First-principles data

Compound & System & Functional & Remark & Result \\
\hline
gaseous RhH(hfac)Cl(CO) & hfac: hexafluoroacetylacetonate & ωB97X-D3(BJ) & - & μ$_{tot}$ 3.00 D \\
gaseous Ni(OH)(hfac) & name: (hexafluoroacetylacetonato)(hydroxo)nickel & ωB97M-V without VV10//ωB97X-D3(BJ) & - & μ$_{tot}$ 1.07 D \\
gaseous Fe(C7H7O2)2 (C7H7O2 has SMILES COC([O-])=C1C=CC=C1) & from the crystal with space group C2/c, 4 formula units per primitive cell & rev-vdW-DF2 & - & total dipole moment μ$_{tot}$ 2.53 D; mean distance between bonded iron and carbon atoms 2.037 angstrom \\
gaseous Co(Me-amd)(SiH3) & Me-amd: N,N'-dimethylacetamidinate & ωB97X-D3(BJ) & - & μ$_{tot}$ 5.83 D \\
gaseous Mo(NH2NH)I3 & - & ωB97X-D3(BJ) & - & μ$_{tot}$ 6.05 D \\
gaseous TaCp2Cl3 & - & ωB97X-D3(BJ) & - & μ$_{tot}$ 6.91 D \\
gaseous RuH(CH2CHCHCH2)(OH)(CO)2 & - & ωB97X-D3(BJ) & a species has a lower, rearranged form & μ$_{tot}$ 3.28 D \\
gaseous Ni(CH3CH2O)Cp & - & ωB97X-D3(BJ) & - & μ$_{tot}$ 1.29 D \\
gaseous IrCp(vtms)(CO) & name: carbonyl(cyclopentadienyl)(vinyltrimethylsilane)iridium & ωB97M-V without VV10//ωB97X-D3(BJ) & - & μ$_{tot}$ 2.53 D \\
gaseous Pd(C8H12NO4)2 (C8H12NO4 has SMILES CCC(=N)C(C(=O)OC)=C([O-])OC) & from the crystal with space group P21/c, 4 formula units per primitive cell & rev-vdW-DF2 & - & total dipole moment μ$_{tot}$ 1.02 D; mean distance between bonded palladium and oxygen atoms 2.014 angstrom; mean distance between bonded palladium and nitrogen atoms 1.955 angstrom \\
gaseous RuH(cod)Cl(CO)2 & cod: 1,5-cyclooctadiene & ωB97X-D3(BJ) & - & μ$_{tot}$ 5.97 D \\
gaseous Al(C2H5)(CH3O)2 & - & ωB97X-D3(BJ) & - & μ$_{tot}$ 1.13 D \\
gaseous NbCl2F3 & - & ωB97X-D3(BJ) & - & μ$_{tot}$ 0.57 D \\
gaseous Ta(OH)Cl4 & - & ωB97X-D3(BJ) & - & μ$_{tot}$ 1.69 D \\
gaseous Er(C2H12B2N)3(thf) (C2H12B2N has SMILES [BH3-][N+]([BH3-])(C)C) & from the crystal with space group Pca21, 8 formula units per primitive cell, an ordered model of a disordered crystal & rev-vdW-DF2 & - & total dipole moment μ$_{tot}$ 4.18 D; mean distance between bonded erbium and oxygen atoms 2.455 angstrom; mean distance between bonded erbium and boron atoms 2.752 angstrom \\
gaseous Ru(Me-amd)(NH2NH)(CO)2 & Me-amd: N,N'-dimethylacetamidinate & ωB97X-D3(BJ) & - & μ$_{tot}$ 3.98 D \\
gaseous PtH3Cp & - & ωB97X-D3(BJ) & - & μ$_{tot}$ 2.07 D \\
gaseous Ti(N(CH3)2)(HCOO)Cl2 & - & ωB97X-D3(BJ) & - & μ$_{tot}$ 4.85 D \\
gaseous Hf(PH2)Cl3 & - & ωB97X-D3(BJ) & - & μ$_{tot}$ 0.41 D \\
gaseous Ta((CH3)3CNH)((CH3)3CN)(N(CH3)2)2 & - & ωB97X-D3(BJ) & - & μ$_{tot}$ 1.51 D \\
gaseous SrC18H38N8, the monomer of Sr2(C9H19N4)4 (C9H19N4 has SMILES CC(=CC(C)=NN(C)C)[N-]N(C)C) & from the crystal with space group P21/c, 2 formula units per primitive cell & rev-vdW-DF2 & - & total dipole moment μ$_{tot}$ 1.26 D \\
gaseous NbHCpI(CO)3 & - & ωB97X-D3(BJ) & - & μ$_{tot}$ 5.47 D \\
gaseous Pt(MeCp)I3 & - & ωB97X-D3(BJ) & - & μ$_{tot}$ 8.07 D \\
gaseous NbF5(PMe3) & name: pentafluoro(trimethylphosphine)niobium & ωB97M-V without VV10//ωB97X-D3(BJ) & - & μ$_{tot}$ 6.04 D \\